Computed values

HfRh3B (space group Pm-3m) by r²SCAN -> net magnetic moment 0.0 μB/atom
Co2Ir (space group P6_3/mmc) by r²SCAN -> net magnetic moment 1.4 μB/atom